DFT results

crystal, space group, theory, result
La2AgInS5 (lanthanum silver indium sulfide), "Cmc21, no. 36", r²SCAN, number of electrons in occupied 4d states per Ag atom 9.9; band center ε_4d − E_VBM of occupied Ag states -3.17 eV; number of electrons in occupied 5d states per La atom 1.7; number of electrons in occupied 4f states per La atom 0.2; band center ε_4f − E_VBM of occupied La states -1.61 eV; number of electrons in occupied 5s states per In atom 0.9
Y3CuSnSe7 (yttrium copper tin selenide), "P63, no. 173", r²SCAN, number of electrons in occupied 4d states per Y atom 1.7; number of electrons in occupied 3d states per Cu atom 9.7; band center ε_3d − E_VBM of occupied Cu states -1.69 eV; number of electrons in occupied 5s states per Sn atom 1.3; band center ε_5s − E_VBM of occupied Sn states -8.21 eV; number of electrons in occupied 5p states per Sn atom 2.0
Ag2PdCl2F2, "Cmce, no. 64", r²SCAN, number of electrons in occupied 4d states per Ag atom 9.9; band center ε_4d − E_VBM of occupied Ag states -1.98 eV; number of electrons in occupied 4d states per Pd atom 8.6; band center ε_4d − E_VBM of occupied Pd states -2.33 eV; number of electrons in occupied 3p states per Cl atom 5.4; band center ε_3p − E_VBM of occupied Cl states -3.78 eV
UFeGeN, "P4/nmm, no. 129", r²SCAN, number of electrons in occupied 4s states per Ge atom 1.4; occupied Ge 4s band centre relative to E_F -8.84 eV; number of electrons in occupied 4p states per Ge atom 3.0; occupied Ge 4p band centre relative to E_F -2.78 eV; number of electrons in occupied 2p states per N atom 3.6; occupied N 2p band centre relative to E_F -4.03 eV
La2YTe3 (lanthanum yttrium telluride), "Immm, no. 71", r²SCAN+rVV10, number of electrons in occupied 5p states per Te atom 4.4; occupied Te 5p band centre relative to E_F -4.21 eV
C30H37NO6, P1, r²SCAN+rVV10, number of electrons in occupied 2p states per C atom 2.8; band center ε_2p − E_VBM of occupied C states -5.21 eV; number of electrons in occupied 1s states per H atom 0.7; band center ε_1s − E_VBM of occupied H states -5.41 eV; number of electrons in occupied 2p states per O atom 4.4; band center ε_2p − E_VBM of occupied O states -4.33 eV
AgCo(SeO3)2, "Pna21, no. 33", r²SCAN+U, number of electrons in occupied 4d states per Ag atom 9.9; band center ε_4d − E_VBM of occupied Ag states -1.71 eV; number of electrons in occupied 3d states per Co atom 7.1; band center ε_3d − E_VBM of occupied Co states -2.63 eV; number of electrons in occupied 4p states per Se atom 2.1; band center ε_4p − E_VBM of occupied Se states -5.61 eV
intermetallic ScMo5, "C2/m, no. 12", r²SCAN, number of electrons in occupied 3d states per Sc atom 1.9; occupied Sc 3d band centre relative to E_F -1.68 eV; number of electrons in occupied 4d states per Mo atom 5.2; occupied Mo 4d band centre relative to E_F -2.34 eV